Calculated properties

We ran RPBE on rescaled r²SCAN geometries on an extra C atom in amorphous Ti35Al15N50 (in one cell, at the highest saddle of the easiest endless path, with nearby atoms N 1.90, Ti 1.94, Ti 2.15, Ti 2.19 Å away, without zero-point energy) (remark: not checked against measurements; the glass itself settled at a site, which makes this unsure; for H in metallic glasses such barriers are mostly above the measured ones; a learned potential made the glass) and found that its activation energy of diffusion is 3.07 eV.
When diffusion of the interstitial N along the coincidence interface of Al3Sc(111) with O-terminated α-quartz SiO2(0001) (lattices matched 3:4 by surface cells, in-plane rotation 30°, SiO₂ lattice strained to fit by 1.7% and 1.7%) is calculated with DFT (PBEsol) (remark: the same calculation in r2SCAN missed its lab check; an idealized interface; a lower structure may exist), the segregation energy from the same defect in bulk Al3Sc (negative if bound) is -1.57 eV.
We ran CCSD(T)//ωB97X-D3(BJ) on the homogeneous gas reaction in which SiBr₄ and GeH₄ swap ligands to yield SiHBr₃ and GeH₃Br (remark: not checked against measurements; its basis overbinds saddles with such heavy atoms, so the barrier is probably too low) and found that its activation enthalpy at 298 K (from separated reactants, singlet path) is 196.2 kJ/mol.
We ran optB88-vdW//rev-vdW-DF2 on SiH₃CH₃(a) → SiH₂CH₃(a) + H(a) on Si-terminated t-MoSi₂(112) predosed to a coverage of 6.5 Br atoms/nm² (surface cell area 1.24 nm²) (remark: the same calculation in rev-vdW-DF2 missed its lab check on clean surfaces' barriers; the surface itself rearranges; the layer rearranges into a higher form than its reference, and a lower one may exist; the layer has a lower arrangement that the search missed) and found that its reverse activation barrier from the separately adsorbed products is 1.24 eV.
We ran rev-vdW-DF2 on a 4-layer stack of MoSi2N4 in AbBcBbA BcCaCcB AbBcBbA BcCaCcB stacking (sites lettered from the bottom, anions in capitals) (remark: not checked against measurements; this method probably binds layers somewhat too strongly) and found that its interlayer binding energy (per interface) is 22.92 meV/Å².
We ran G0W0@ωB97X-D3(BJ)//ωB97X-D3(BJ) on gaseous MoOFCl (name: chlorofluorooxomolybdenum) (remark: not checked against measurements) and found that its binding energy of occupied level 13 (counted from the highest, with levels of like energy grouped) is 15.7 eV, its binding energy of occupied level 14 (counted from the highest, with levels of like energy grouped) is 16.4 eV, its binding energy of occupied level 15 (counted from the highest, with levels of like energy grouped) is 24.9 eV, its binding energy of occupied level 16 (counted from the highest, with levels of like energy grouped) is 29.1 eV and its binding energy of occupied level 17 (counted from the highest, with levels of like energy grouped) is 36.0 eV.
We ran BEEF-vdW on rescaled rev-vdW-DF2 geometries on a subsurface O interstitial at the Rh(211) stepped surface (1.4 O nm⁻², minimum-energy subsurface site no deeper than 2.15 Å) (remark: the same calculation in rev-vdW-DF2 missed its lab check on pure metals) and found that its absorption energy (O taken from gaseous H2O minus H2, negative if exothermic) is 2.40 eV and its energy relative to O on the surface is 2.25 eV.
We ran HSE06 on r²SCAN geometries on a Zn atom (bonded to 4 O at 1.94 to 2.10 Å) in amorphous ternary oxide containing gallium and zinc in a mole ratio of 1 to 1 (defect-free quenched configuration #7) (remark: such values missed their lab check; a learned potential made the glass) and found that its quadrupole coupling C_Q of ⁶⁷Zn is 11.7 MHz.
When Pd impurity in vanadium mononitride (VN) [P-6m2, #187] (Δμi ≤ 0 and vacancy E_f ≥ 0 as the only bounds on the rich limits, no limits from other compounds) is calculated with PBEsol on r²SCAN geometries (remark: the same calculation in r2SCAN missed its lab check; this route is in doubt), the equilibrium activation energy of diffusion by V vacancies, from its most stable site (V-rich) is 7.22 eV, the equilibrium activation energy of diffusion by N vacancies, from its most stable site (V-rich) is 5.24 eV, the equilibrium activation energy of diffusion by V vacancies, from its most stable site (N-rich) is 4.46 eV and the equilibrium activation energy of diffusion by N vacancies, from its most stable site (N-rich) is 13.51 eV.
When a 6-layer stack of BN in Ab Bc Ab Ca Ab Bc stacking (stacking listed bottom to top, anions in uppercase) is calculated with HSE06 on r²SCAN+rVV10 geometries (remark: not checked against measurements), the computed band gap is 5.53 eV.
We ran DFT (r2SCAN) on an In atom (bonded to 5 O and 1 H; to 6 O without the defect; 2.01 Å from the defect) at an O vacancy holding one H (charge +1; as H on metal; the missing O was bonded to 1 In and 2 Ga; nearest metals Ga at 2.0 Å, In at 2.1 Å, Ga at 3.0 Å, Ga at 3.1 Å and Ga at 3.6 Å) in amorphous ternary oxide containing indium and gallium in a mole ratio of 1 to 5 (remark: not checked against measurements; a learned potential made the glass; without the cell's charged background, about 0.2 eV higher per unit of positive charge; with the core hole its sign may differ) and found that its initial-state In 1s binding-energy shift (relative to its element's mean in the defect-free film) is 0.79 eV and its initial-state In 1s binding-energy shift (relative to the same atom without the defect) is 0.64 eV.
When a Ga atom (with a share of the trapped electrons; neighbours O at 1.88, 2.00, 2.08 and 2.13 Å; nearest metal In at 2.86 Å; 1.88 Å from the defect) at an O vacancy holding one H (charge -1; as H on metal; the missing O was bonded to 2 In and 1 Ga; nearest metals In at 1.9 Å, Ga at 1.9 Å, In at 2.4 Å, Zn at 2.6 Å and Zn at 3.3 Å) in amorphous In-Ga-Zn oxide (In:Ga:Zn = 2:1:3) is calculated with DFT (r2SCAN) (remark: a learned potential made the glass; it may ionize in a larger cell; metals trap two of the electrons, and in HSE06 such forms are almost never as stable as charge +1), the gain of s electrons in the atom's sphere (relative to the same atom without the defect) is 0.10.
We ran DFT (r2SCAN) on an O atom (bonded to 1 Ga and 2 Zn; 3.26 Å from the defect) at interstitial H (charge -1; as a hydroxyl; nearest metals Ga at 2.5 Å, Zn at 2.6 Å, Zn at 2.6 Å, Zn at 2.9 Å and Ga at 2.9 Å) in amorphous oxide with a metal composition of In:Ga:Zn = 1:1:4 (remark: such values missed their lab check; a learned potential made the glass; it may ionize in a larger cell; metals trap two of the electrons, and in HSE06 such forms are almost never as stable as charge +1) and found that its quadrupole coupling C_Q of ¹⁷O is 4.93 MHz and its field-gradient asymmetry η is 0.18.
We ran PBEsol on HSE06 geometries on a Be(C)-Cᵢ pair in diamond (carbon) (charge -1, spin 1/2, about C1 symmetry, nucleus: C with 4 C at 1.48 to 1.56 Å, 2.05 Å from the atom with the most spin) (remark: this charge is never the stable one) and found that its isotropic ¹³C hyperfine coupling a is 47.3 MHz, its axial ¹³C hyperfine coupling b (A∥ = a + 2b) is 3.23 MHz and its net spin on the atom (in its Voronoi cell) is 0.034 electrons.
We ran r²SCAN ΔSCF on a Ga(Al)-Mg(Al) pair in corundum (aluminum oxide) (charge -1, atom: O with 2 Al at 1.80 to 1.88 Å, 1 Mg at 1.95 Å and 1 Ga at 2.00 Å, 1.9 Å from the defect) (remark: such values missed their lab check) and found that its core-level O 1s binding-energy shift (relative to the perfect crystal) is -1.00 eV, its initial-state part of the O 1s shift (relative to the perfect crystal) is -0.93 eV and its final-state (screening) part of the O 1s shift (relative to the perfect crystal) is -0.07 eV.
We ran HSE06+rVV10 on r²SCAN+rVV10 geometries on lone lead adatom on suspended monolayer 1H-MoTe₂ with one oxygen dopant replacing an Te atom of the upper face (remark: the same calculation in r2SCAN+rVV10 missed its lab check; the saddle is unconfirmed) and found that its energy relative to the free atom (at the transition state for passing through) is 1.36 eV and its energy relative to an adatom on the pristine sheet (at the transition state for passing through) is 2.55 eV.
When cleavage along the (100) plane of zirconium trialuminide (ZrAl₃) [I4/mmm, #139] (D0_23 structure) is calculated with DFT (r2SCAN) (remark: this method missed its lab check; leaves out plastic flow and lattice trapping), the Griffith mode-I fracture toughness (lowest over the crack front's directions) is 0.88 MPa m^0.5 and the Griffith mode-I fracture toughness (highest over the crack front's directions) is 0.90 MPa m^0.5.
When a single tantalum adatom on ruthenium (0001) subjected to 3% in-plane biaxial compression is calculated with DFT (PBEsol) (remark: not checked against measurements), the hopping diffusion barrier in the easiest direction is 0.507 eV.
When Niᵢ in magnesium aluminum oxide spinel (growth conditions chosen to minimise the dopant's formation energy, Ni chemical potential 0 eV referenced to the element) is calculated with r²SCAN with HSE06 band edges (remark: a lower state may be missing; not checked against measurements), the formation energy with Fermi level at valence band top (charge +2) is -2.64 eV, the formation energy with Fermi level at valence band top (charge +1) is 1.44 eV, the formation energy with Fermi level at valence band top (charge 0) is 6.37 eV, the formation energy with Fermi level at valence band top (charge -1) is 13.88 eV, the formation energy with Fermi level at valence band top (charge -2) is 20.47 eV and the formation energy with Fermi level in mid gap is 4.54 eV.
When a Cl(O)-Sr(Zr) pair in baddeleyite (zirconium dioxide) (charge -2, spin 1/2, on the O site with 3 Zr at a mean 2.09 Å, about C1 symmetry, nucleus: Cl with 2 Zr at 2.45 to 2.49 Å, 2 O at 2.60 to 2.68 Å and 1 Sr at 2.74 Å, part of the defect, 2.49 Å from the atom with the most spin) is calculated with PBEsol on HSE06 geometries, the net spin on the atom (in its Voronoi cell) is 0.012 electrons.
We ran dielectric-dependent r²SCAN hybrid on r²SCAN geometries on germanium on the indium sublattice at the In-core 30° Shockley partial dislocation in indium(III) phosphide (InP) [F-43m, #216] (Burgers vector 1/6⟨112⟩, line along ⟨110⟩, glide plane (111), core structure: glide set, with its core atoms paired along the line, one defect per 16.7 Å of line) (remark: the same calculation in r2SCAN missed its lab check in Si; includes the potential of a charged line, which depends on the cell) and found that its binding energy to the dislocation (positive if they attract, charge +1) is 0.96 eV.
When a single Mg adatom on Si(100)-(2×1), with one H on each dimer atom (unreacted with the surface) is calculated with rev-vdW-DF2 (remark: the same calculation in r2SCAN+rVV10 missed its lab check; the intact adatom is only metastable), the binding energy against the free atom (positive if bound) is 0.24 eV.
We ran DFT (r2SCAN) on an In atom (bonded to 6 O; 3.66 Å from the defect) at interstitial H (charge +1; as a hydroxyl; nearest metals Ga at 2.4 Å, In at 2.6 Å, Ga at 2.7 Å, Ga at 2.7 Å and In at 3.2 Å) in amorphous In-Ga-Zn oxide (In:Ga:Zn = 3:2:1) (remark: such values missed their lab check, which had only other elements; a learned potential made the glass) and found that its quadrupole coupling C_Q of ¹¹⁵In is -166 MHz and its field-gradient asymmetry η is 0.70.
We ran LAK on r²SCAN geometries on a Ga atom (bonded to 5 O; 3.90 Å from the defect) at interstitial H (charge -1; as H on metal; nearest metals Ga at 1.6 Å, Ga at 2.3 Å, Ga at 2.5 Å, Ga at 2.7 Å and Ga at 3.0 Å) in amorphous In-Ga-Zn oxide (In:Ga:Zn = 2:3:1) (remark: such values missed their lab check; a learned potential made the glass; usually not the lowest form at this charge) and found that its quadrupole coupling C_Q of ⁷¹Ga is -11.3 MHz.
When PF3 adsorbed on Ni-terminated δ-Ni2Si(100) (axes b < a < c) precovered with 15.3 Si per nm² (1.05 nm² cell) is calculated with rev-vdW-DF2, the net Bader charge on the adsorbate is -0.07 e, the work function change on adsorption is 0.29 eV and the highest harmonic wavenumber of the adsorbate is 800 cm-1.
When Tiᵢ in alpha-germanium (at the measured lattice, charge +1, spin 3/2, about Td symmetry, nucleus: Ge with 4 Ge at 2.44 to 2.52 Å and 1 Ti at 2.88 Å, 2.88 Å from the atom with the most spin, mean of 6 alike) is calculated with DD-PBE0 on HSE06 geometries, the net spin on the atom (in its Voronoi cell) is 0.102 electrons.
We ran HSE06 on r²SCAN geometries on an O atom (bonded to 1 In and 2 Ga at 1.84 to 2.20 Å) in amorphous ternary oxide containing indium and gallium in a mole ratio of 1 to 1 (defect-free quenched configuration #6) (remark: such values missed their lab check; a learned potential made the glass) and found that its quadrupole coupling C_Q of ¹⁷O is -6.19 MHz.
We ran r²SCAN+rVV10 on the reaction In-O + NH3 → In-NH2 + H-O of one molecule with one In-O bond in vitreous InGaZnO₄ (at one 2.12 Å bond picked for a low transition state, with the attacked In bonded to 6 O, and the leaving O to 1 Zn and 2 In at angles of 116° and 138° to the bond, with the molecule beside it, before it reacts) (remark: a learned potential made the glass; other bonds change too) and found that its Bader charge of the attacked In is 1.95 e, its Bader charge of the leaving O is -1.27 e, its Bader charge of the molecule's N is -1.32 e and its Bader charge of the transferred H is 0.46 e.
We ran optB88-vdW//rev-vdW-DF2 on AlHI₂* → AlHI* + I* on the Al-terminated NiAl(100) surface (remark: this method puts whole depositions too far uphill) and found that its reaction energy (each species adsorbed separately) is -0.29 eV.
We ran optB88-vdW//rev-vdW-DF2 on dissociation of adsorbed SiH₃Cl into SiH₃* and Cl* on Si-terminated TaSi₂(10-12) bearing 7.9 CH₃ per nm² (surface cell area 1.53 nm²) (remark: not checked against measurements; the surface itself rearranges; an adsorbed state may be short-lived; it may split as it lands; the layer has a lower arrangement that the search missed) and found that its reaction energy (each species adsorbed separately) is -0.88 eV.
We ran rev-vdW-DF2 on an adlayer of acac on Al/Cu-terminated η2-CuAl(001) (axes b < c < a) (1.23 nm² cell, acac: acetylacetonate) (remark: not checked against measurements; the surface itself rearranges; at best metastable in rev-vdW-DF2; the program warned about an electronic state; may be far too high, as forms that rebuild the surface were set aside) and found that its mean formation energy per adsorbate (4.9 per nm², against CH4(g), H2O(g) and H2(g)) is 4.43 eV.
When the nearest metal to an H on metal at an O vacancy holding one H (charge -1; with two electrons trapped on metals) in amorphous oxide with a metal composition of In:Ga:Zn = 2:1:1 is calculated with DFT (r2SCAN) (remark: such values missed their lab check; a learned potential made the glass; most sites may ionize in a larger cell; some sites include a lasting rearrangement of the glass; most sites are probably less stable than at charge +1), the size of the quadrupole coupling C_Q of ⁶⁷Zn (mean over 13 sites where that is Zn) is 21.0 MHz, the size of the quadrupole coupling C_Q of ⁶⁷Zn (lowest of 13 sites where that is Zn) is 6.4 MHz, the size of the quadrupole coupling C_Q of ⁶⁷Zn (highest of 13 sites where that is Zn) is 33.2 MHz, the scatter (1σ) of the size of the quadrupole coupling C_Q of ⁶⁷Zn (over 13 sites where that is Zn) is 8.2 MHz, the size of the quadrupole coupling C_Q of ⁶⁷Zn (mean over the 9 sites where it's bonded to 3 O and 1 H) is 20.3 MHz and the size of the quadrupole coupling C_Q of ⁶⁷Zn (mean over the 4 sites where it's bonded to 4 O and 1 H) is 22.8 MHz.